α-germanium, F in an interstitial position complexed with a substitutional S dopant (F_i–S_Ge), total magnetic moment 1 μB for q = 0 and 0 μB for q = -1
functional: HSE
remark: one charge is never the lowest (negative U); it has rearranged away from the named sites; one vibration describes it poorly; from an extrapolated curve; such barriers missed their lab check, and real ones can be far lower
Marcus capture barrier (electron capture at charge 0): 0.03 eV
classical capture barrier from the configuration-coordinate curves (hole capture at charge -1): 0.03 eV
Marcus capture barrier (hole capture at charge -1): 0.01 eV

monoclinic ZrO2 (P21/c), Ni on Zr's site, net spin 1 μB at charge -1 and 2 μB at charge -2
functional: HSE
remark: the host also self-traps holes; such barriers missed their lab check, and real ones can be far lower
Marcus capture barrier (hole capture at charge -2): 0.01 eV

4H-SiC (P63mc), Al on C's site, on the quasi-cubic site of C, net spin 1 μB at charge +2 and 2 μB at charge +1, in a metastable form at charge +1
functional: HSE
remark: the same atoms are lower as another defect; the spin is unsure; a lower electronic state was found; the carrier changes its orbital on the way; such barriers missed their lab check, and real ones can be far lower
Marcus capture barrier (electron capture at charge +2): 0.43 eV
Marcus capture barrier (hole capture at charge +1): 0.01 eV

wurtzite gallium mononitride, Ga monovacancy complexed with Ga-site Fe (V_Ga–Fe_Ga), total magnetic moment 5 μB for q = -1 and 6 μB for q = -2
functional: HISS
remark: may be a broken-symmetry spin state; the spin is unsure; the carrier's state changes on the way, so the curve is extrapolated; such barriers missed their lab check, and real ones can be far lower
Marcus capture barrier (electron capture at charge -1): 0.75 eV

β-gallium sesquioxide (C2/m), O monovacancy complexed with O-site C (V_O–C_O), O sites: CN = 4 to Ga, d_avg = 2.01 Å, and CN = 3 to Ga, d_avg = 1.87 Å, M = 1 μB (q = +3), 0 μB (q = +2)
functional: DD-r2SCAN
remark: one charge is never the lowest (negative U); the pair isn't bound at some charges; the host also self-traps holes; such barriers missed their lab check, and real ones can be far lower
Marcus capture barrier (hole capture at charge +2): 0.07 eV

α-quartz SiO2 (P3221), Al on Si's site next to interstitial H, net spin 0 μB at charge 0 and 1 μB at charge -1
functional: DD-r2SCAN
remark: one charge is never the lowest (negative U); other motions may carry the capture; one vibration describes it poorly; the carrier changes its orbital on the way; from an extrapolated curve; such barriers missed their lab check, and real ones can be far lower
Marcus capture barrier (hole capture at charge -1): 0.67 eV

monoclinic HfO2 (P21/c), Ba on Hf's site next to interstitial H, net spin 1 μB at charge -2 and 0 μB at charge -3
functional: r²SCAN
remark: one charge is never the lowest (negative U); the host also self-traps holes; such barriers missed their lab check, and real ones can be far lower
Marcus capture barrier (hole capture at charge -3): 0.01 eV

ordered Hf0.5Zr0.5O2 (Pc), Hf-site Rh (Rh_Hf), spin magnetic moments of 0 and 1 μB in charge states -3 and -4, respectively, metastable in charge state -3
functional: DD-r2SCAN
remark: it has rearranged away from the named sites; a lower electronic state was found; one charge is never the lowest (negative U); the host also self-traps holes; such barriers missed their lab check, and real ones can be far lower
Marcus capture barrier (hole capture at charge -4): 2.01 eV

bixbyite In2O3 (Ia-3), Se on O's site, net spin 1 μB at charge +3 and 0 μB at charge +2, in a metastable form at charge +3
functional: r²SCAN
remark: it has rearranged away from the named sites; one charge is never the lowest (negative U); one charge would lose its carrier to a band; the host also self-traps holes; from an extrapolated curve; such barriers missed their lab check, and real ones can be far lower
Marcus capture barrier (hole capture at charge +2): 0.50 eV

rutile TiO2 (P42/mnm), Ir on Ti's site, net spin 3 μB at charge +2 and 2 μB at charge +1
functional: r²SCAN
remark: depends on the cell's size; such barriers missed their lab check, and real ones can be far lower
Marcus capture barrier (electron capture at charge +2): 0.31 eV

diamond cubic elemental silicon, substitutional S dopant complexed with a substitutional Ga dopant (S_Si–Ga_Si), total magnetic moment 0 μB for q = +1 and 1 μB for q = 0
functional: HSE
remark: such barriers missed their lab check, and real ones can be far lower
Marcus capture barrier (electron capture at charge +1): 0.11 eV

w-aluminium nitride, Al monovacancy complexed with Al-site Zn (V_Al–Zn_Al), spin magnetic moments of 2 and 1 μB in charge states -2 and -3, respectively, metastable in charge state -3
functional: r²SCAN
remark: the pair isn't bound at some charges; such barriers missed their lab check, and real ones can be far lower
Marcus capture barrier (electron capture at charge -2): 1.49 eV
Marcus capture barrier (hole capture at charge -3): 1.52 eV